Calculations on a C<sub>N</sub>-Ti<sub>Al</sub> pair in w-aluminum nitride (charge +1, spin 1/2, about C3v symmetry, nucleus: Al with 4 N at 1.89 to 1.90 Å, 4.32 Å from the atom with the most spin, mean of 6 alike) with r²SCAN on HSE06 geometries yield a Voronoi spin population of the atom of 0.002 electrons.